Simulation summary

At the GGA-PBE level, Zr2TiSe6 [P-3m1] shows a ρ_calc of 5.992 g/cm3, an average nearest-neighbor distance ⟨d_NN⟩ of 2.656 Å, a lattice parameter a of 4.962 Å, a unit cell dimension c of 9.149 Å and an average distance from the Se site to its first coordination shell of 3.069 Å.

At the GGA-PBE level, a nanosheet of Bi3SbS3Te3 (+2% in-plane biaxial strain) shows a computed VBM–CBM gap of 0.65 eV.